formula & symmetry & case & method & remark & result \\
\hline
tetragonal YZnSn2 & P4/nmm & at the r2SCAN equilibrium geometry & DFT-PBEsol & - & Sharvin conductance per unit area through the (001) plane 0.372 ×10¹⁵ S/m²; Sharvin conductance per unit area through the (100) plane 0.570 ×10¹⁵ S/m²; Sharvin conductance per unit area through the (110) plane 0.522 ×10¹⁵ S/m²; Sharvin conductance per unit area through the (101) plane 0.547 ×10¹⁵ S/m²; Sharvin conductance per unit area through the (111) plane 0.513 ×10¹⁵ S/m² \\
cubic BaRu4Sb12 & Im-3 & at the r2SCAN equilibrium geometry & DFT-HSE06 & - & Sharvin conductance per unit area through the (001) plane 0.104 ×10¹⁵ S/m²; Sharvin conductance per unit area through the (110) plane 0.108 ×10¹⁵ S/m²; Sharvin conductance per unit area through the (111) plane 0.109 ×10¹⁵ S/m² \\
orthorhombic FeAl6 & Cmcm & after r2SCAN structural relaxation, unit cell with b < a < c & DFT-r2SCAN & - & Sharvin conductance per unit area through the (111) plane 0.345 ×10¹⁵ S/m² \\
orthorhombic Y3AlC3 & Pmma & after r2SCAN structural relaxation, unit cell with b < a < c & DFT-HSE06 & without dispersion, so weakly bound layers or chains may lie too far apart & Sharvin conductance per unit area through the (111) plane 0.338 ×10¹⁵ S/m² \\
Ag2ScAl & Fm-3m & - & LAK & not checked against measurements & Sharvin conductance per unit area through the (001) plane 0.470 ×10¹⁵ S/m²; Sharvin conductance per unit area through the (110) plane 0.485 ×10¹⁵ S/m²; Sharvin conductance per unit area through the (111) plane 0.517 ×10¹⁵ S/m²; direction-averaged specific Sharvin conductance 0.493 ×10¹⁵ S/m² \\
Ta2NiS5 & Cmcm & r2SCAN structure, axes a < b < c & DFT-PBEsol & without dispersion, so weakly bound layers or chains may lie too far apart; it has a gap, or nearly one, in some functional, so may be no metal & Sharvin conductance per unit area through the (111) plane 0.0847 ×10¹⁵ S/m² \\
A15 Mo3Ge & Pm-3n & - & DFT-r2SCAN & not checked against measurements & Sharvin conductance per unit area through the (001) plane 0.820 ×10¹⁵ S/m²; Sharvin conductance per unit area through the (110) plane 0.784 ×10¹⁵ S/m²; Sharvin conductance per unit area through the (111) plane 0.784 ×10¹⁵ S/m²; direction-averaged specific Sharvin conductance 0.797 ×10¹⁵ S/m² \\
FeSi-type RhSn & - & at the r2SCAN equilibrium geometry & DFT-PBEsol & - & Sharvin conductance per unit area through the (001) plane 0.160 ×10¹⁵ S/m²; Sharvin conductance per unit area through the (110) plane 0.161 ×10¹⁵ S/m²; Sharvin conductance per unit area through the (111) plane 0.163 ×10¹⁵ S/m² \\
hexagonal MgGa2 & P63/mmc & at the r2SCAN equilibrium geometry & DFT-PBEsol & - & Sharvin conductance per unit area through the (0001) plane 0.448 ×10¹⁵ S/m²; Sharvin conductance per unit area through the (10-10) plane 0.549 ×10¹⁵ S/m²; Sharvin conductance per unit area through the (11-20) plane 0.563 ×10¹⁵ S/m²; Sharvin conductance per unit area through the (10-11) plane 0.542 ×10¹⁵ S/m² \\
Zr2Si & I4/mcm & r2SCAN structure & LAK & - & Sharvin conductance per unit area through the (001) plane 0.509 ×10¹⁵ S/m²; Sharvin conductance per unit area through the (100) plane 0.282 ×10¹⁵ S/m²; Sharvin conductance per unit area through the (110) plane 0.280 ×10¹⁵ S/m²; Sharvin conductance per unit area through the (101) plane 0.446 ×10¹⁵ S/m²; Sharvin conductance per unit area through the (111) plane 0.408 ×10¹⁵ S/m² \\
ThCr2Si2-type LaPd2As2 & - & at the r2SCAN equilibrium geometry & LAK & - & Sharvin conductance per unit area through the (001) plane 0.426 ×10¹⁵ S/m²; Sharvin conductance per unit area through the (100) plane 0.349 ×10¹⁵ S/m²; Sharvin conductance per unit area through the (110) plane 0.361 ×10¹⁵ S/m²; Sharvin conductance per unit area through the (101) plane 0.371 ×10¹⁵ S/m²; Sharvin conductance per unit area through the (111) plane 0.372 ×10¹⁵ S/m² \\
hexagonal Zr5Al3C & P63/mcm & at the r2SCAN equilibrium geometry & DFT-r2SCAN & - & Sharvin conductance per unit area through the (0001) plane 0.777 ×10¹⁵ S/m²; Sharvin conductance per unit area through the (10-10) plane 0.248 ×10¹⁵ S/m²; Sharvin conductance per unit area through the (11-20) plane 0.249 ×10¹⁵ S/m²; Sharvin conductance per unit area through the (10-11) plane 0.631 ×10¹⁵ S/m² \\
RhSi & Pnma & - & TASK & not checked against measurements & Sharvin conductance per unit area through the (111) plane 0.348 ×10¹⁵ S/m²; direction-averaged specific Sharvin conductance 0.276 ×10¹⁵ S/m² \\
cubic Li2AuGe & F-43m & at the r2SCAN equilibrium geometry & DFT-r2SCAN & - & Sharvin conductance per unit area through the (001) plane 0.681 ×10¹⁵ S/m²; Sharvin conductance per unit area through the (110) plane 0.677 ×10¹⁵ S/m²; Sharvin conductance per unit area through the (111) plane 0.691 ×10¹⁵ S/m² \\
hexagonal ReB2 & P63/mmc & - & DFT-PBEsol & not checked against measurements & Sharvin conductance per unit area through the (0001) plane 0.919 ×10¹⁵ S/m²; Sharvin conductance per unit area through the (10-10) plane 0.478 ×10¹⁵ S/m²; Sharvin conductance per unit area through the (11-20) plane 0.470 ×10¹⁵ S/m²; Sharvin conductance per unit area through the (10-11) plane 0.589 ×10¹⁵ S/m²; direction-averaged specific Sharvin conductance 0.695 ×10¹⁵ S/m² \\
orthorhombic Li4Sr3Sb4 & Immm & crystal structure from r²SCAN, cell edges a, b, c in order of increasing length & r2SCAN+SOC & without dispersion, so weakly bound layers or chains may lie too far apart & Sharvin conductance per unit area through the (111) plane 0.0597 ×10¹⁵ S/m² \\
tetragonal LaRhIn5 & P4/mmm & at the r2SCAN equilibrium geometry & DFT-PBEsol & - & Sharvin conductance per unit area through the (001) plane 0.369 ×10¹⁵ S/m²; Sharvin conductance per unit area through the (100) plane 0.443 ×10¹⁵ S/m²; Sharvin conductance per unit area through the (110) plane 0.474 ×10¹⁵ S/m²; Sharvin conductance per unit area through the (101) plane 0.432 ×10¹⁵ S/m²; Sharvin conductance per unit area through the (111) plane 0.455 ×10¹⁵ S/m² \\
rock-salt titanium carbide & - & at the r2SCAN equilibrium geometry & DFT-PBEsol & - & Sharvin conductance per unit area through the (001) plane 0.304 ×10¹⁵ S/m²; Sharvin conductance per unit area through the (110) plane 0.319 ×10¹⁵ S/m²; Sharvin conductance per unit area through the (111) plane 0.328 ×10¹⁵ S/m² \\
LaIrSi & P213 & r2SCAN structure & DFT-PBEsol & - & Sharvin conductance per unit area through the (001) plane 0.212 ×10¹⁵ S/m²; Sharvin conductance per unit area through the (110) plane 0.223 ×10¹⁵ S/m²; Sharvin conductance per unit area through the (111) plane 0.232 ×10¹⁵ S/m² \\
L12 YPt3 & Pm-3m & at the r2SCAN equilibrium geometry & DFT-PBEsol & - & Sharvin conductance per unit area through the (001) plane 0.681 ×10¹⁵ S/m²; Sharvin conductance per unit area through the (110) plane 0.701 ×10¹⁵ S/m²; Sharvin conductance per unit area through the (111) plane 0.732 ×10¹⁵ S/m² \\
Ni2In-type Zr2Al & - & at the r2SCAN equilibrium geometry & DFT-PBEsol & - & Sharvin conductance per unit area through the (0001) plane 0.702 ×10¹⁵ S/m²; Sharvin conductance per unit area through the (10-10) plane 0.532 ×10¹⁵ S/m²; Sharvin conductance per unit area through the (11-20) plane 0.540 ×10¹⁵ S/m²; Sharvin conductance per unit area through the (10-11) plane 0.612 ×10¹⁵ S/m² \\
orthorhombic Lu5Ni2In4 & Pbam & r2SCAN-relaxed structure, c < a < b & r2SCAN+SOC & - & Sharvin conductance per unit area through the (111) plane 0.458 ×10¹⁵ S/m² \\
orthorhombic NiSi2P3 & Imm2 & r²SCAN meta-GGA geometry, axes labelled b, c, a from longest to shortest & LAK & - & Sharvin conductance per unit area through the (001) plane 0.120 ×10¹⁵ S/m²; Sharvin conductance per unit area through the (100) plane 0.305 ×10¹⁵ S/m²; Sharvin conductance per unit area through the (010) plane 0.109 ×10¹⁵ S/m²; Sharvin conductance per unit area through the (110) plane 0.297 ×10¹⁵ S/m²; Sharvin conductance per unit area through the (101) plane 0.270 ×10¹⁵ S/m²; Sharvin conductance per unit area through the (011) plane 0.118 ×10¹⁵ S/m² \\
HfPdSi & Pnma & r2SCAN structure, axes b < a < c & DFT-PBEsol & its Fermi surface is small, so slight doping could change this greatly & Sharvin conductance per unit area through the (111) plane 0.0537 ×10¹⁵ S/m² \\